DFT results

MoO3 (molybdic anhydride) [#63]
functional: r2SCAN
crystal density: 4.58 g/cm^3
energy relative to the most stable decomposition products: 52 meV atom⁻¹
cohesion energy: 5.56 eV per atom
lab value: MoO3 (rhombic, Pnma): density 4.7 g/cm³, cohesive energy 5.5367 eV per atom (0 K)

Ag3Bi3Sn2Se8 [C2/m]
functional: r2SCAN+rVV10
crystal density: 7.56 g/cm^3
cohesion energy: 3.20 eV per atom
total DOS at the Fermi energy: 0.04 per eV per atom

TiCl3 [R-3c]
functional: r2SCAN+rVV10
crystal density: 2.92 g/cm^3
energy relative to the most stable decomposition products: 58 meV atom⁻¹
cohesion energy: 4.14 eV per atom
lab value: TiCl3 (hexagonal): density 2.64 g/cm³ (298 K); TiCl3 (phase not stated): cohesive energy 3.93 eV per atom (heats of formation)

Tm2S3 (dithulium trisulfide) [#62]
functional: HSE06
crystal density: 7.02 g/cm^3
energy relative to the most stable decomposition products: 39 meV atom⁻¹
lab value: density 6.83 g/cm³ (III, Sb2S3 type, single crystal, directly measured density)

MnSO3F2 [#2]
functional: r2SCAN+U
crystal density: 2.88 g/cm^3
energy relative to the most stable decomposition products: 28 meV atom⁻¹

ordered GdBr0.5Cl1.5 [#156]
functional: r2SCAN+rVV10
crystal density: 5.15 g/cm^3
energy relative to the most stable decomposition products: 3 meV atom⁻¹
cohesion energy: 4.64 eV per atom

Bi2O2S [Pnnm]
functional: PBE
crystal density: 8.56 g/cm^3
energy relative to the most stable decomposition products: -11 meV atom⁻¹
cohesion energy: 3.81 eV per atom

BaPt [#225], non-spin-polarized
functional: r2SCAN+rVV10
crystal density: 8.68 g/cm^3
cohesion energy: 4.86 eV per atom

TaCrGe [#189]
functional: r2SCAN
crystal density: 11.11 g/cm^3
cohesion energy: 5.32 eV per atom
total DOS at the Fermi energy: 0.59 per eV per atom

SrPt2Si2 [P4/nmm]
functional: PBE
crystal density: 9.51 g/cm^3
cohesion energy: 5.27 eV per atom
total DOS at the Fermi energy: 0.44 per eV per atom

perovskite YTiO3 [Pnma]
functional: r2SCAN+U+rVV10
crystal density: 5.32 g/cm^3
energy relative to the most stable decomposition products: -59 meV atom⁻¹

Sr4Fe4O11 [#47]
functional: r2SCAN
crystal density: 5.47 g/cm^3
cohesion energy: 5.31 eV per atom
total DOS at the Fermi energy: 0.105 per eV per atom